{"compound": "ZrSiC2", "space_group": "P63mc", "method": "LDA", "hole mass (harmonic mean over directions) [m_e]": 0.743}
{"compound": "CrPS4", "space_group": "C2/m", "method": "rev-vdW-DF2", "remark": "doubtful", "hole mass (harmonic mean over directions) [m_e]": 1.149}
{"compound": "SnZrHfS₆", "space_group": "P3m1", "system": "(0001)-plane biaxial strain: +2%, cell clamped out of plane", "method": "PBE+D3(BJ)", "hole mass (harmonic mean over directions) [m_e]": 0.716, "energy relative to the unstrained cell [meV/atom]": 8.160, "mean in-plane stress, positive in tension [GPa]": 3.015}
{"compound": "ordered Sn₀.₇₅Ge₀.₂₅S₂", "system": "freestanding sheet, uniaxial Δa/a_0 = +3%, with a the shortest lattice vector", "method": "PBEsol", "hole mass (harmonic mean over directions) [m_e]": 0.558, "energy relative to the unstrained cell [meV/atom]": 6.607, "uniaxial stress, positive in tension [N/m]": 1.934}
{"compound": "rutile TiO2", "space_group": "P42/mnm", "method": "r2SCAN", "hole mass (harmonic mean over directions) [m_e]": 2.557, "measured": "TiO2 (anatase, I41/amd): hole mass = 0.8 m_e (298 K)"}
{"compound": "AlGaSc₃N₅", "space_group": "I4mm", "system": "(001) biaxial strain, ε = +1.5%", "method": "PBEsol", "remark": "doubtful: the gap is so narrow that the bands may be inverted", "hole mass (harmonic mean over directions) [m_e]": 0.312}
{"compound": "Ga₂CS", "space_group": "R3m", "method": "MS2", "hole mass (harmonic mean over directions) [m_e]": 0.280}
{"compound": "Cs₂CO₃", "space_group": "P6₃/mcm", "system": "in the Tl₂CO₃ lattice", "method": "PBE", "hole mass (harmonic mean over directions) [m_e]": 1.305}